DFT results

formula  case  method  remark  result
bare Cu(111)  reaction RuO4 → RuO3* + O* at a full inhibitor layer of pivalic acid (bound by tBuCOOH → C5H9O2* + ½ H2; 3.4 per nm²), 1.48 nm² cell  r²SCAN+rVV10  not checked against measurements; from a constrained structure, not a true saddle; the inhibitors move aside, over an unknown barrier  E_TS relative to the separated reactants -2.87 eV; E_a from the adsorbed state 0.77 eV; inhibitor-induced shift in transition-state energy (inhibited minus uninhibited surface, each at its best site) -0.06 eV
hydrogenated amorphous silicon nitride (SiN:H) with 20% H (modelled as Si44N62H26)  one Ar atom, at one cell's bottleneck, in a ring of 7 Si and 7 N atoms, centred 1.12 Å from the nearest atom of the undisturbed glass, closest contact Ar to H 2.01 Å  r²SCAN+rVV10  the glass is a bond-switching model  hop length d over the migration barrier 6.1 Å; greatest start-to-end displacement of an atom of the glass matrix in the activated hop 1.4 Å; saddle-point energy of that single hop relative to its higher-energy endpoint (lower-precision settings) 3.68 eV; energy barrier for that single jump from its lower-energy side at coarser settings 3.82 eV
diamond cubic Si  defect pair of a substitutional arsenic impurity and the carbon interstitial (As(Si)–C(i)), charge 0, spin 1/2, about Cs symmetry, nucleus: Si with 1 C at 1.86 Å and 3 Si at 2.32 to 2.43 Å, 1.86 Å from the atom with the most spin  DD-PBE0 on HSE06 geometries  sensitive to the k-mesh  spin-up minus spin-down electron count in the atom's Voronoi cell 0.016 electrons
face-centered cubic Au  defect pair of a substitutional vanadium impurity and a gold vacancy, at the energy minimum of the migration path  RPBE  -  local magnetic moment on the solute atom 2.5 μ_B; total magnetization change on defect formation 3.4 μ_B
La on W's site in free-standing monolayer 2H-WSe2  -  HSE06  such sites, shapes and spins missed their lab check  La–Se bond length to the nearest neighbor (q = +1) 2.82 Å; Q_B(La) at q = +1 1.59 e; La–Se bond length to the nearest neighbor (q = 0) 2.83 Å; Q_B(La) at q = 0 1.56 e; La–Se bond length to the nearest neighbor (q = -1) 2.82 Å; Q_B(La) at q = -1 1.54 e
reaction in water of the HF2⁻ anion with the silicon nitride model compound Si(NH2)3-NH2 to break the Si–N bond  explicit solvation by 3 further H2O, 1 mol dm⁻³ etchant, associative mechanism as an alternative to the lowest route found  ωB97M-V/SMD//B3LYP-D4  this method missed its lab check; ωB97M-V's Si-N barriers are far below those from measured etch rates  maximum Gibbs energy rise from the reactants or any minimum to a later transition state at 25 °C 41.4 kJ/mol
amorphous multicomponent oxide with In, Ga and Zn cations in a mole ratio of 3:1:2  In atom (bonded to 5 O and 1 H; to 6 O without the defect; 2.04 Å from the defect) at an O vacancy holding two H (charge 0; as two H on metals; the missing O was bonded to 2 In, 1 Ga and 1 Zn; nearest metals In at 2.1 Å, In at 2.1 Å, Ga at 2.3 Å, Zn at 2.8 Å and Ga at 3.3 Å)  LAK on r²SCAN geometries  such values missed their lab check, which had only other elements; a learned potential made the glass; includes a lasting rearrangement of the glass; the sign means little, as η is near 1  C_Q (e²qQ/h) of ¹¹⁵In 158 MHz
SiH2 on Ir(111) bearing a (2×2) quarter layer of O at fcc sites  0.98 intact molecules per nm²  RPBE  not checked against measurements; at best metastable, as a reacted form is lower in r2SCAN+rVV10; a bond of the surface opens  adsorption energy (negative if bound) -3.72 eV
TiBr4 adsorbed on Al-terminated γ-TiAl(110)  -  detailed balance with unit sticking on RPBE//rev-vdW-DF2  the same calculation in rev-vdW-DF2 missed its lab check on binding energies  log10 k_des (s⁻¹) at 200 °C 5.6; log10 k_des (s⁻¹) at 300 °C 7.6; log10 k_des (s⁻¹) at 400 °C 9.0
pair of neutral Y and Zr atoms in vacuum  lowest-energy state found, separate α and β spatial orbitals  scalar-relativistic MP2  unlike r2SCAN's  net unpaired electron count at an internuclear distance of 1.6 Å 1
H-adsorbed Ge(100) (θ = 7.8 H/nm², clean starting surface: p(2×2), buckled dimers)  1.28 nm² supercell  HSE06//r²SCAN+rVV10  a rebuilt layer, which a real surface needn't reach; r2SCAN+rVV10 missed its lab check on level shifts  energy of the slab's highest occupied electronic state, with the vacuum level at zero -5.10 eV; conduction band edge position of the slab vs. vacuum -3.20 eV
H interstitial in amorphous In-Ga-O (In:Ga = 1:2)  E_F at the CBM, referenced to ½H2  r2SCAN  a learned potential made the glass; the activation energy is too high, to judge by measurements  standard deviation over samples of the minimum E_form plus long-range migration barrier, charge state +1 0.07 eV
alpha-quartz SiO2  defect pair of fluorine replacing oxygen and tin replacing silicon (F(O)–Sn(Si)), defect charge +1, C1 point symmetry  r2SCAN  -  fluorine–silicon bond distance in the defect center 1.589 Å; total spin magnetic moment 0 μ_B
the reaction cyclo[CH2CH2CH2CH2CH]* → cyclo[CH2CH2CH2CHCH]* + H* on Si-terminated CoSi2(111)  -  RPBE//rev-vdW-DF2  not checked against measurements  surface reaction energy ΔE, each adsorbate in its own cell 0.59 eV
2H-MoSe2 (P63/mmc) with P on 2.08% of the Se sites (6.7×10²⁰ cm⁻³)  bulk layered crystal, periodic array of neutral dopants, at the undoped r2SCAN+rVV10 lattice  r²SCAN on r²SCAN+rVV10 geometries  the same calculation in HSE06 missed its lab check  SOC-induced change in optical effective mass (undoped host, rigid bands, same hole concentration) 0.0 %
a-In-Ga-Zn-O (In:Ga:Zn = 1:3:6) containing an Cl_i defect  at a site where it rests at charge -1 as a chloride ion, with Cl bonded to Zn at 2.43 Å, Ga at 2.51 Å, Zn at 2.79 Å, Fermi level at the conduction band minimum, against ½Cl2  DD-PBE0  a learned potential made the glass; not checked against measurements; one site in one model  formation energy in charge state -1 -1.43 eV